DFT results

Calculations on monoclinic WMo5N6 (space group #12) with r²SCAN (remark: doubtful: it includes the strain energy of another functional's geometry) yield a formation energy from the elements of -0.4 eV atom⁻¹.
With MACE-MPA-0 (machine-learned potential), we obtain for hexagonal AuInSn2 (space group #187) a formation energy from the elements of -0.1 eV atom⁻¹.